Calculated properties

substitutional Y on the Mo site next to Se vacancy in freestanding 2H-MoSe2 monolayer by DFT-HSE06 (remark: such sites, shapes and spins missed their lab check) => nearest-neighbour Y–Se distance in charge state -2 2.70 Å, Bader charge of Y for the defect in charge state -2 1.72 e